Calculated properties

compound & symmetry & method & computed minimum vertical gap between the valence and conduction bands [eV] \\
\hline
monoclinic CeSeBr & #14 & HSE06 & 3.28 \\